BeZnS2 (Cm) by r²SCAN+D3(BJ)-ATM → hole mass (harmonic mean over directions) 0.500 m_e
orthorhombic Hg4S3Se (Amm2) by r²SCAN+D3(BJ)-ATM → volume 27.9 Å³/atom
CaTaP2 (R-3m) by PBEsol → resistivity times mean free path, ρλ (mean over directions) 14.34 10⁻¹⁶ Ω m², resistivity times mean free path, ρλ (in the basal plane) 11.45 10⁻¹⁶ Ω m², resistivity times mean free path, ρλ (along c) 28.89 10⁻¹⁶ Ω m², Poisson's ratio (Hill average) 0.247, longitudinal speed of sound in a polycrystal 5.510 km/s, transverse speed of sound in a polycrystal 3.192 km/s
tetragonal InPd2Zn (P4/mmm) by PBEsol → lowest optical phonon at the zone centre (negative if imaginary) 111.3 cm⁻¹
cubic NiRuTaZn (F-43m) by HSE06 (remark: without LO-TO splitting) → top optical phonon 211 cm-1
tetragonal Co8PtRh (P4/m) by GAM → energy of formation -0.01 eV/atom
monoclinic As2AuGe (C2/m), pressure: 5 GPa by HISS+SOC → theoretical band gap 0.00 eV
Sc2SSe2 (Immm) by r2SCAN → volume 23.3 Å³/atom
cubic BiIrTi (F-43m) by RPA@r²SCAN → energy of formation -0.51 eV/atom
triclinic O3TiZn (P-1) by HISS → theoretical band gap 5.97 eV; vs measured: O3TiZn (R-3): band gap = 3.06 eV
YSc2Al3N6 (P3m1) by r2SCAN → theoretical band gap 0.47 eV
hexagonal GeNi2 (P63/mmc), (0001) in-plane biaxial strain of +1% by r2SCAN → volume 11.7 Å³/atom